First-principles data

HSE06 predicts that a Hf atom (bonded to 5 O at 1.96 to 2.17 Å; 1.9 Å from the defect's centre; 1.7 Å into the monoclinic HfO2 from the interface) at an O vacancy (charge +1; spin moment 1 μB; 0.8 Å into the monoclinic HfO2 from the interface) in a stack of monoclinic HfO2(001) film on an amorphous SiO2 substrate (remark: one small model of the interface) has an IAO partial charge on Hf in the ground state of 1.36 e.